Calculated properties

- SnGe3 [P-6m2], -2% biaxial strain in the (0001) plane: PET-MAD-S 1.6+D3(BJ) (machine-learned potential) strain energy 7.586 meV per atom, average in-plane normal stress (+ tensile, − compressive) -2.430 GPa
- Mn3Ir intermetallic [P6_3/mmc], (11-20)-plane biaxial strain: -0.8%: PET-OMAD-S (machine-learned potential) strain energy 2.379 meV per atom, average in-plane normal stress (+ tensile, − compressive) -4.311 GPa
- MnFe2 [P-3m1], -3% biaxial strain in the (0001) plane: PET-OMat-S (machine-learned potential) strain energy 26.65 meV per atom, average in-plane normal stress (+ tensile, − compressive) -12.88 GPa
- AlB3N4 [Pm], [100], [010] shear strain component = +1.8%: GFN1-xTB (tight binding) strain energy 1.431 meV per atom, shear stress σs 3.157 GPa
- InGaSb2 [P3m1], -3.6% biaxial strain in the (10-10) plane: LDA strain energy 25.85 meV per atom, average in-plane normal stress (+ tensile, − compressive) -3.799 GPa
- scandium lead zirconium oxide (Sc2PbZrO6) [Pmn2_1], [100] axis strained by +4.5%, remaining dimensions unchanged: PBE (remark: doubtful) strain energy 14.15 meV per atom
- Hf3ZrO8 [Amm2], -2.4% uniaxial strain along [010], other dimensions held: LDA (remark: doubtful: it includes the strain energy of another functional's geometry) strain energy 1.645 meV per atom
- β-K2Hg3Ge2S8, [001], [010] shear strain component = +3.38%: PBE strain energy 0.850 meV per atom, shear stress σs 0.290 GPa
- In2Ga2SSe3 [R3m], (0001)-plane biaxial strain: +0.8%: PBE+D3(BJ) strain energy 0.794 meV per atom, average in-plane normal stress (+ tensile, − compressive) 0.688 GPa
- Ge2SbGaTe5 [P3m1], (0001)-plane biaxial strain: +2%: vdW-DF-C09 strain energy 4.971 meV per atom, average in-plane normal stress (+ tensile, − compressive) 1.419 GPa
- Ti3GeO8 [Pm], [010] axis strained by +2%, remaining dimensions unchanged: PET-OMAD-S (machine-learned potential) strain energy 3.637 meV per atom, σ_uniaxial (tensile > 0) 3.604 GPa
- InPS4 [I-4], +2% biaxial strain in the (001) plane, other dimensions held: LDA strain energy 2.139 meV per atom, average in-plane normal stress (+ tensile, − compressive) 0.961 GPa
- indium gallium arsenide (In3GaAs4) [R3m], ε_[0001] = +3.6%, uniaxial: PBE strain energy 9.673 meV per atom, σ_uniaxial (tensile > 0) 3.055 GPa
- Ge2BiSbTeSe4 [Cm], -2.4% biaxial strain in the (100) plane: PBE (remark: doubtful) strain energy 8.647 meV per atom
- WS2, sheet, -0.8% biaxial strain in its plane: WC strain energy 2.128 meV per atom, average in-plane stress σ2D (+ tensile, − compressive) -1.506 N/m
- Pt6GeSi2 [P-62m], (0001)-plane biaxial strain: -1%: PBE (remark: doubtful) strain energy 0.884 meV per atom
- CsKBr2 [P-3m1], +1.5% biaxial strain in the (0001) plane, other dimensions held: PET-OMat-S (machine-learned potential) strain energy 1.480 meV per atom, average in-plane normal stress (+ tensile, − compressive) 0.347 GPa
- indium gallium aluminum phosphide (In2GaAlP4) [R3m], ε_[11-20] = -1.2%, uniaxial: GFN1-xTB (tight binding) strain energy 0.933 meV per atom, σ_uniaxial (tensile > 0) -1.037 GPa
- Pb6SSe2Te3 [C2/m], +3.6% biaxial strain in the (001) plane, other dimensions held: PBEsol strain energy 25.03 meV per atom, average in-plane normal stress (+ tensile, − compressive) 3.425 GPa
- GeSiO4 [C2], ε_[001] = -4.5%, uniaxial: PBE+D3 strain energy 6.849 meV per atom, σ_uniaxial (tensile > 0) -3.431 GPa
- GeSiP2 [Cm], (010)-plane biaxial strain: +4.5%, cell clamped out of plane: PET-OMat-S (machine-learned potential) strain energy 36.91 meV per atom, average in-plane normal stress (+ tensile, − compressive) 6.792 GPa
- Bi3SbTe6 [R3m], (0001)-plane biaxial strain: -1%: rev-vdW-DF2 strain energy 1.461 meV per atom, average in-plane normal stress (+ tensile, − compressive) -0.632 GPa
- WMoAl10 intermetallic [P312], (0001)-plane biaxial strain: -1%: PET-OMAD-S (machine-learned potential) strain energy 2.518 meV per atom, average in-plane normal stress (+ tensile, − compressive) -2.828 GPa
- barium strontium niobium oxide (Ba3SrNb2O9) [P-3m1], [1-100], [11-20] shear strain component = +6.75%: PBE strain energy 13.46 meV per atom, shear stress σs 3.943 GPa